{"compound": "a-InGaZnO4 (cooling rate 3 K/ps)", "system": "Ga atom (with a share of the trapped electrons; neighbours O at 1.84, 1.93 and 2.00 Å; nearest metal Zn at 2.55 Å; 1.54 Å from the defect) at an O vacancy (charge 0; the missing O was bonded to 2 Ga and 2 Zn; nearest metals Ga at 1.5 Å, Zn at 1.8 Å, Zn at 1.9 Å, Ga at 2.4 Å and Zn at 3.5 Å)", "method": "r2SCAN", "remark": "a learned potential made the glass", "number of s electrons gained within the atom's sphere on introducing the defect": 0.09}
{"compound": "Ga2O3 in the amorphous phase", "system": "Ga atom (with a share of the trapped electrons; neighbours O at 1.98, 1.99 and 2.20 Å; nearest metal Ga at 2.96 Å; 1.98 Å from the defect) at interstitial H (charge -1; as a hydroxyl; nearest metals Ga at 2.0 Å, Ga at 2.5 Å, Ga at 2.5 Å, Ga at 3.1 Å and Ga at 3.7 Å)", "method": "r2SCAN", "remark": "a learned potential made the glass; metals trap two of the electrons, and in HSE06 such forms are almost never as stable as charge +1", "number of s electrons gained within the atom's sphere on introducing the defect": 0.33}
{"compound": "a-In–Ga–Zn–O with cation ratio In:Ga:Zn = 5:1:6", "system": "Zn atom (with a share of the trapped electrons; neighbours O at 1.93, 2.00 and 2.07 Å; nearest metal In at 2.54 Å; 1.54 Å from the defect) at an O vacancy (charge 0; the missing O was bonded to 1 In and 3 Zn; nearest metals In at 1.5 Å, Zn at 1.5 Å, Zn at 2.4 Å, Zn at 2.9 Å and In at 3.5 Å)", "method": "r2SCAN", "remark": "a learned potential made the glass; it may ionize in a larger cell", "number of s electrons gained within the atom's sphere on introducing the defect": 0.09}
{"compound": "amorphous In-Zn mixed oxide with a molar In-to-Zn ratio of 1:3", "system": "In atom (with a share of the trapped electrons; neighbours O at 2.11, 2.18, 2.21 and 2.28 Å; nearest metal In at 3.02 Å; 1.96 Å from the defect) at an O vacancy (charge 0; the missing O was bonded to 3 In and 1 Zn; nearest metals In at 2.0 Å, In at 2.0 Å, In at 2.7 Å, Zn at 2.7 Å and Zn at 2.9 Å)", "method": "r2SCAN", "remark": "a learned potential made the glass; it may ionize in a larger cell", "number of s electrons gained within the atom's sphere on introducing the defect": 0.10}
{"compound": "a-In–Ga–Zn–O with cation ratio In:Ga:Zn = 1:3:6", "system": "In atom (with a share of the trapped electrons; neighbours O at 2.07, 2.14 and 2.23 Å; nearest metal Zn at 2.59 Å; 2.91 Å from the defect) at interstitial H (charge -1; as a hydroxyl; nearest metals Zn at 2.4 Å, Zn at 2.7 Å, In at 2.7 Å, In at 2.7 Å and In at 2.8 Å)", "method": "r2SCAN", "remark": "a learned potential made the glass; metals trap two of the electrons, and in HSE06 such forms are almost never as stable as charge +1; includes a lasting rearrangement of the glass", "number of s electrons gained within the atom's sphere on introducing the defect": 0.16}
{"compound": "amorphous In-Ga mixed oxide with a molar In-to-Ga ratio of 3:1", "system": "In atom (with a share of the trapped electrons; neighbours O at 2.12, 2.16, 2.17, 2.20 and 2.47 Å; nearest metal Ga at 2.77 Å; 3.69 Å from the defect) at an O vacancy holding one H (charge -1; as H on metal; the missing O was bonded to 3 In and 1 Ga; nearest metals In at 2.1 Å, Ga at 2.2 Å, In at 2.5 Å, In at 2.7 Å and In at 3.7 Å)", "method": "r2SCAN", "remark": "a learned potential made the glass; it may ionize in a larger cell; metals trap two of the electrons, and in HSE06 such forms are almost never as stable as charge +1", "number of s electrons gained within the atom's sphere on introducing the defect": 0.05}
{"compound": "amorphous In-Ga-Zn oxide (In:Ga:Zn = 1:3:2)", "system": "In atom (with a share of the trapped electrons; neighbours O at 2.07, 2.17 and 2.24 Å; nearest metal In at 2.91 Å; 1.82 Å from the defect) at an O vacancy (charge 0; the missing O was bonded to 2 In, 1 Ga and 1 Zn; nearest metals In at 1.8 Å, In at 1.9 Å, Ga at 2.2 Å, Zn at 2.5 Å and Ga at 3.6 Å)", "method": "r2SCAN", "remark": "a learned potential made the glass", "number of s electrons gained within the atom's sphere on introducing the defect": 0.15}
{"compound": "a-In–Ga–Zn–O with cation ratio In:Ga:Zn = 3:2:1", "system": "In atom (with a share of the trapped electrons; neighbours O at 2.10, 2.27, 2.30, 2.39 and 2.47 Å; nearest metal In at 2.89 Å; 2.82 Å from the defect) at interstitial H (charge -1; as a hydroxyl; nearest metals Ga at 2.3 Å, Zn at 2.5 Å, Ga at 2.6 Å, In at 2.8 Å and In at 2.8 Å)", "method": "r2SCAN", "remark": "a learned potential made the glass; metals trap two of the electrons, and in HSE06 such forms are almost never as stable as charge +1; includes a lasting rearrangement of the glass", "number of s electrons gained within the atom's sphere on introducing the defect": 0.06}